First-principles data

## YRh2GaSi (space group P4/nmm), Hf(Y) center, site fraction 1/8
vdW-DF3-opt2 results
remark: doubtful: it includes the strain energy of another functional's geometry
ΔE_sub: 0.96 eV

## YSc5AlN7 (space group Cm), O substituting for N (site 2 of 7), 1 in 14
r²SCAN results
ΔE_sub: -3.01 eV

## Pt2CuAl3 (space group P-4m2), Ge(Al) center (next to 4 Pt), site fraction 1/12
r2SCAN+SOC results
remark: doubtful: it includes the strain energy of another functional's geometry
ΔE_sub: 0.86 eV

## Cd7ZnSe5Te3 (space group Pm), As substituting for Se (site 2 of 5), 1 in 10
LDA results
remark: doubtful: it includes the strain energy of another functional's geometry
ΔE_sub: 1.63 eV

## V6RuCo (space group Pm-3), Ni(Co) center, site fraction 1/4
HSE results
ΔE_sub: -0.49 eV

## LaRh2P2 (space group Fmmm), Te(P) center (4-fold site), site fraction 1/12
r2SCAN+SOC results
remark: doubtful: it includes the strain energy of another functional's geometry
ΔE_sub: 2.11 eV

## La3Y2Se6 (space group C2/m), S(Se) center (next to 3 Y), site fraction 1/18
SG4 results
remark: doubtful: it includes the strain energy of another functional's geometry
ΔE_sub: -0.28 eV

## Nb5W2Mo5 (space group C2/m), Ta(Nb) center (next to 6 Mo, 6 Nb and 2 W), site fraction 1/15
HSE results
ΔE_sub: -0.10 eV

## In4P2AsSb (space group I-4), C substituting for As, 1 in 5
PET-OMat-S (machine-learned potential) results
ΔE_sub: 3.17 eV

## YSc5InN7 (space group R3m), Mn substituting for Sc (site 2 of 5), 1 in 15
GGA-PBEsol results
remark: doubtful
ΔE_sub: 4.15 eV

## As8Se3 (space group R-3m), Br(Se) center (6-fold site), site fraction 1/12
r2SCAN+D3(BJ) results
remark: doubtful: this method may have relaxed the cell to another structure than the given one
ΔE_sub: 0.03 eV

## Zr2MoFe3 (space group R-3m), Y(Zr) center, site fraction 1/12
N12 results
remark: doubtful: it includes the strain energy of another functional's geometry
ΔE_sub: 0.79 eV

## RhPdGa (space group I4mm), Au(Pd) center, site fraction 1/9
r2SCAN+rVV10 results
ΔE_sub: 0.52 eV

## KAg2AlF6 (space group R-3), Ca(K) center, site fraction 1/4
PET-OMat-S (machine-learned potential) results
ΔE_sub: -1.93 eV

## ilmenite-type ZnSiO3 (space group R-3), Co substituting for Zn, 1 in 8
GGA-PBEsol results
ΔE_sub: 1.98 eV

## TiMo5IrAg (space group Pmm2), Cd(Ag) center, site fraction 1/4
HSE results
ΔE_sub: -0.20 eV

## HfPd4Al3 (space group R-3m), Ta(Hf) center, site fraction 1/4
r2SCAN+rVV10 results
ΔE_sub: 1.43 eV

## TiNbCSn (space group P-6m2), Ga(Sn) center (next to 6 Nb and 6 Sn), site fraction 1/8
BEEF-vdW results
ΔE_sub: -0.65 eV

## Sr2CaAl9 (space group R-3m), Ba substituting for Sr, 1 in 8
r²SCAN results
ΔE_sub: 0.28 eV

## BaSrAgSb (space group F-43m), Ge(Sb) center, site fraction 1/8
AM05 results
remark: doubtful: it includes the strain energy of another functional's geometry
ΔE_sub: 1.16 eV

## La2ZnO4 (space group P-1), As substituting for O (site 4 of 4), 1 in 16
r²SCAN results
ΔE_sub: 4.24 eV

## Ge2BiSb3Te8 (space group Cm), Hg(Sb) center (site 2 of 3), site fraction 1/9
LDA results
remark: doubtful: it includes the strain energy of another functional's geometry
ΔE_sub: 0.14 eV

## H2MnP2O7 (space group C2/c), Ge(P) center, site fraction 1/8
r2SCAN+rVV10 results
remark: doubtful: it includes the strain energy of another functional's geometry
ΔE_sub: 2.63 eV

## IrIn6Se2S (space group P1), Te(Se) center (5-fold site), site fraction 1/6
optB88-vdW results
remark: doubtful: it includes the strain energy of another functional's geometry
ΔE_sub: 0.46 eV